When Si3Ge (P-4m2) with In on 1.56% of the Ge sites (1.9×10²⁰ cm⁻³) (ordered alloy, periodic array of neutral dopants, at the undoped r2SCAN lattice, no spin-orbit coupling) is calculated with TASK on r2SCAN geometries (remark: not checked against measurements), the Fermi level below the valence band edge (undoped host with as many holes in jellium) is 0.138 eV.
We ran r2SCAN-D4//ωB97X-D3(BJ) on dissociative electron capture by gaseous IrOF2 to give IrOF⁻ and atomic fluorine (remark: not checked against measurements) and found that its thermochemical threshold energy at 0 K is 1.16 eV.
When Cu_Ti in tetragonal strontium titanate (-1 charge state, S = 1, near-C1 symmetry) is calculated with DD-PBE0 on HSE06 geometries (remark: some of the distortion may be the host's own), the net spin on all the Cu atoms is 1.05 electrons, the net spin on all the O atoms is 0.88 electrons, the net spin on all the Sr atoms is -0.02 electrons and the net spin on all the Ti atoms is 0.09 electrons.
We ran r2SCAN+rVV10 on a cluster of 6 W atoms on the bare (0001) surface of α-Al2O3 (most stable structure that is 3D or stands on the surface) and found that its shortest W-W distance within the cluster is 2.44 Å, its shortest distance to a surface O atom is 2.17 Å, its net Bader charge on the cluster is 0.46 e, its net Hirshfeld spin moment on the cluster is 1.8 μB and its adhesion energy against the free cluster frozen in this shape (positive if bound) is 7.74 eV.
We ran LAK + Landauer transport on the (321) twin boundary in θ-CuAl2 (remark: the same calculation in r2SCAN missed its lab check on pure metals' clean boundaries; may include another fault beside the boundary) and found that its specific resistance is 1.18 fΩ m², its mean electron reflection probability is 52.0 % and its Landauer conductance per area is 0.4399 ×10¹⁵ S/m².
We ran PBEsol + Boltzmann transport with a constant mean free path on InCuY (P-62m, #189) (after r2SCAN structural relaxation) (remark: the same calculation in r2SCAN missed its lab check; so anisotropic that a polycrystal's value can lie far from the mean) and found that its ordinary weak-field Hall coefficient at 295 K (negative if electron-like) (field along a) is 1.73 ×10⁻¹⁰ m³/C, its ordinary weak-field Hall coefficient at 295 K (negative if electron-like) (field along c) is 15.2 ×10⁻¹⁰ m³/C and its ordinary weak-field Hall coefficient at 295 K (negative if electron-like) (averaged over directions) is 6.24 ×10⁻¹⁰ m³/C.
When gaseous MoCl(NCMe) (name: (acetonitrile)chloromolybdenum) is calculated with ωB97M-V//ωB97X-D3(BJ) (remark: not checked against measurements; a ground state's spin is unsure), the vertical ionization energy is 6.93 eV, the adiabatic ionization energy is 6.67 eV and the vertical electron affinity is 0.32 eV.
We ran rev-vdW-DF2 on the surface reaction MoO(OH)Br2_ads → MoOBr2_ads + OH_ads over Mo(111) (remark: this method missed its lab check) and found that its activation barrier from the adsorbed reactant is 0.29 eV.
We ran scalar-relativistic r2SCAN on an isolated neutral He–W atom pair (most stable electronic state found, plus sign indicates excess positive charge on the W side) and found that its dipole moment (1.4 Å apart) is -0.92 D, its dipole moment (1.5 Å apart) is -1.33 D, its dipole moment (1.6 Å apart) is -2.58 D, its dipole moment (1.8 Å apart) is -2.11 D, its dipole moment (2 Å apart) is -1.63 D and its dipole moment (2.2 Å apart) is -1.21 D.
When the gas-phase dissociative ionization e⁻ + BCl2(dmae) → BCl2⁺ + dmae + 2 e⁻ (dmae: 2-dimethylaminoethoxo) is calculated with r2SCAN-D4//ωB97X-D3(BJ) (remark: not checked against measurements), the thermochemical threshold energy at 0 K is 13.23 eV.
When Ru(acac)2(CO)2 adsorbed on Ru(0001) precovered with 1.3 acac per nm² (1.59 nm² cell, acac: acetylacetonate) is calculated with rev-vdW-DF2, the longest Ru-C bond length within the adsorbate is 2.13 Å.
We ran HSE06 on r2SCAN geometries on a Zn atom (bonded to 4 O at 1.92 to 2.07 Å) in amorphous InGaZnO4 (defect-free, quenched sample 5) (remark: such values missed their lab check; a learned potential made the glass) and found that its quadrupole coupling C_Q of ⁶⁷Zn is -16.8 MHz.